Formula, Symmetry, Functional, Remark, Total magnetic moment per atom [Bohr magnetons per atom]
Sr2La2PtZnPb2, "P-4m2, #115", r2SCAN, -, 0.00
Cs2LiTaO4, Pca21, PBE0, -, 0.00
Po2Te3, "P3121, #152", r2SCAN+rVV10, -, 0.00
LiInSn2P4, "I-4, #82", r2SCAN, -, 0.00
NaSr4Sc2B8O18ICl2, "P42nm, #102", r2SCAN, -, 0.00
CdGaPS, R3m, r2SCANh, -, 0.00
CaBiGaTiO6, "Pc, #7", r2SCANh, -, 0.00
KCdGaSb2, "Pnma, #62", HSE06+D3, -, 0.00
Ba8Mg3RuW4O24, Pm-3m, r2SCAN+U, -, 0.00
YBi6Sb4As3, R3, r2SCAN+rVV10, -, 0.00
MoO3, I23, r2SCAN, -, 0.00
Cd2B9N9, "P2/m, #10", r2SCAN, -, 0.00
Lu2Sn4O7, "P21, #4", r2SCAN, -, 0.00
LaAgTi2O6, "R32, #155", r2SCAN, -, 0.00
Al2Sn3F12, "P-3m1, #164", r2SCAN, -, 0.00
Ac2Cu2O5, "Pbam, #55", r2SCAN+U, -, 0.00
Zr2Ta2O9, "Cmmm, #65", HSE06, -, 0.00
Mg4Pd4GeSb3, "P-43m, #215", r2SCAN+rVV10, -, 0.00
La2InH, "P4/nmm, #129", LDA, -, 0.00
BaTb2PdO5, "Pnma, #62", r2SCAN, 4f moments left out, 0.00
Ti8O5N3F8, "P4/mmm, #123", r2SCAN, -, 0.00
Cs4Cu2Cd5S8, "C2, #5", r2SCAN, -, 0.00
Li2TiS3, "C2/c, #15", r2SCAN, -, 0.00
MgFeTi4O10, "Amm2, #38", r2SCAN+U, -, 0.00
Li2Zr2N3, "R-3m, #166", r2SCAN+rVV10, -, 0.00
Be2BO2(BO3), Ima2, r2SCAN, -, 0.00
La3Sm9Sc7Ga9Al3SbO48, "R3, #146", r2SCAN, 4f moments left out, 0.00
BaOs2P2, "I4/mmm, #139", r2SCAN, -, 0.00
Ta2HgC, "P63/mmc, #194", r2SCAN, -, 0.00
RbNiGa4As2, "R-3m, #166", r2SCAN, -, 0.00
NaBaAgSiTe4, I-4, r2SCAN, -, 0.00
NaSn2As2, "R-3m, #166", vdW-DF3-opt2, -, 0.00